## hydroxylated m-ZrO2(-111) slab with 4.5 bridge-bonded OH per nm² of surface, surface Zr atom (bonded to 6 O, and to Cl of the adsorbate; 1.7 Å below the adsorbate-free surface's top heavy atom) beside reacted HfCp2Cl2 (split into C10H10ClHf (on O) and Cl (on Zr)), coverage 0.75 per nm²
r2SCAN+rVV10 results
remark: other products may be lower
Zr-O bond length (min): 2.08 Å
length of the longest zirconium–oxygen bond: 2.31 Å
Zr–Cl bond length to the adsorbate: 2.56 Å